Simulation summary

TiHF* dissociation to TiF* + H* on the TiN(100) surface exposing both N and Ti was studied in rev-vdW-DF2, where its TS Ti···H distance (bond cleavage) equals 4.14 angstrom, its magnitude of the imaginary vibrational wavenumber at the saddle point, slab kept rigid equals 69 cm⁻¹, its Q_ads^TS (Bader, net) equals -0.13 e and its zero-point vibrational energy correction to the forward reaction barrier equals -0.04 eV.

the reaction TiH(CH3)Cl2* → Ti(CH3)Cl2* + H* on Al-terminated Al3Ti(110) was studied in rev-vdW-DF2, where its TS Ti···H distance (bond cleavage) equals 3.02 angstrom, its magnitude of the imaginary vibrational wavenumber at the saddle point, slab kept rigid equals 526 cm⁻¹, its Q_ads^TS (Bader, net) equals -1.79 e and its zero-point vibrational energy correction to the forward reaction barrier equals -0.09 eV.